Calculated properties

Formula  Symmetry  Case  Theory  Remark  Result
Sr2HfNiO6  P4/mmm, no. 123  biaxial ε∥ = -2.25%, (110) plane  PBEsol  -  net moment 0.02 μB/atom
Hf2Mn  I4/mmm, no. 139  -  vdW-DF-cx  -  density of states within about 0.2 eV of the Fermi level 1.447 states/eV per atom; mean Fermi velocity 2.512 10⁵ m/s; shear modulus (Hill average) 39.84 GPa; Young's modulus (Hill average) 109.3 GPa; elastic constant C11 261.2 GPa; elastic constant C12 81.11 GPa
MnIrO4  Pmc21  -  MS-B86bl  doubtful  net moment 0.35 μB/atom
Sr2LuBiO6  C2/m, no. 12  biaxial ε∥ = +0.8%, (010) plane  r2SCAN  doubtful  hole mass (harmonic mean over directions) 1.267 m_e
PdAgCuS4  Imma, no. 74  -  PBEsol+DMFT  -  computed band gap 0.00 eV
PtAg2Sn4  C2/m  -  vdW-DF-cx  -  density of states within about 0.2 eV of the Fermi level 0.331 states/eV per atom
V5MnOs4  P4/mmm, no. 123  -  HSE06  doubtful: it includes the strain energy of another functional's geometry  energy of formation -0.20 eV/atom
ordered Cd0.8Zn0.2Se0.2Te0.8  I-4m2, no. 119  -  PBEsol  -  lowest optical phonon at the zone centre (negative if imaginary) 29.58 cm⁻¹
YFe2Al2  I4/mmm, no. 139  -  HSE06  doubtful: it relaxed to a cell whose proportions differ from the given one's by over 8%  volume 18.3 Å³/atom
ZrCoGe  Pnma, no. 62  -1% axial strain in the [010] direction  r2SCAN  -  longest distance from Zr to its first shell of neighbours 3.481 Å; mean transverse strain 0.321 %
SnPt2Se6  C2/m, no. 12  +0.5% axial strain in the [010] direction  rev-vdW-DF2  -  volume 23.6 Å³/atom
BaNb2O6  Pmma  +0.8% biaxial strain in the (010) plane  r2SCAN  -  longest distance from Ba to its first shell of neighbours 2.902 Å; strain normal to the (010) plane -0.183 %
Ba2CoAu  R3m, no. 160  -  r2SCAN  -  energy of formation -0.11 eV/atom
MgCuCl3  R-3, no. 148  -  PBEsol  doubtful  hole mass (harmonic mean over directions) 4.733 m_e
GaAl2As3  P3m1, no. 156  biaxial ε∥ = +3.6%, (0001) plane  BLYP  -  computed smallest direct gap 0.536 eV
MgSn5O6  P4mm, no. 99  -  rev-vdW-DF2  -  computed band gap 0.69 eV
Cu5S  C2/m, no. 12  -  HSE06  doubtful: it relaxed to a cell whose proportions differ from the given one's by over 8%  energy of formation 0.04 eV/atom
Ba2Lu2O5  Ima2  +1.5% biaxial strain in the (100) plane  PBEsol  doubtful  hole mass (harmonic mean over directions) 0.866 m_e
CsZnCoH6  P312  at 3 GPa  vdW-DF3-opt1  -  hole mass (harmonic mean over directions) 1.847 m_e
GaBiN  R-3m  -  r²SCAN+rVV10  -  energy of formation -0.13 eV/atom
ordered Mg0.125Zn0.875S0.875Se0.125  P3m1, no. 156  with the lattice vectors of CdZn7S7Se  r2SCAN  -  median energy of the optical transitions 6.734 eV
PdHF6  C2/m, no. 12  biaxial ε∥ = -1.5%, (001) plane  rev-vdW-DF2  -  energy relative to the unstrained cell 1.833 meV/atom; mean in-plane stress, positive in tension -0.679 GPa
Nb2Zr2Se7Te  Pm  -  r²SCAN+D3(BJ)  -  energy of formation -1.17 eV/atom
B11 TiAu  P4/nmm, no. 129  +3% equibiaxial strain in (110), other strain components zero  PET-OMAD-S (machine-learned potential)  -  energy relative to the unstrained cell 29.79 meV/atom; mean in-plane stress, positive in tension 8.973 GPa
TiMnCrO6  P312  +2.4% shear strain between [0001] and [1-100]  r2SCAN  not the ground state  net moment 0.56 μB/atom
InScSe2  C2/m, no. 12  -  r2SCAN  -  volume 26.0 Å³/atom
TaAu2  Immm  -  PET-OMat-S (machine-learned potential)  -  volume 17.5 Å³/atom
AgCu  P4/mmm, no. 123  -  HSE06  -  computed band gap 0.00 eV
Ti2WB2  P4/mbm  -  HSE12s  -  computed band gap 0.00 eV
BaZrN2  R-3m, no. 166  -  r2SCAN  -  elastic constant C33 355.5 GPa; elastic constant C44 76.79 GPa; Poisson's ratio (Hill average) 0.238; longitudinal speed of sound in a polycrystal 6.396 km/s; transverse speed of sound in a polycrystal 3.749 km/s; elastic Debye temperature 491.9 K
C5H3Cl2HgI2P  C2/c, no. 15  -  LDA  -  energy of formation -0.14 eV/atom
Sc2CrAg  P4/mmm, no. 123  -  TM  -  net moment 0.55 μB/atom